DFT results

MoSiO4 (P-1) was studied in DFT (r2SCAN), where its mass density equals 5.26 g cm⁻³, its ΔE vs. competing phases equals 208 meV atom⁻¹ and its cohesive energy equals 5.97 eV/atom. NaAuSe (I4/mmm) was studied in r2SCAN+rVV10, where its lowest optical phonon frequency at Γ equals -26 cm^-1 and its highest Γ-point phonon frequency including LO–TO splitting equals 254 cm^-1.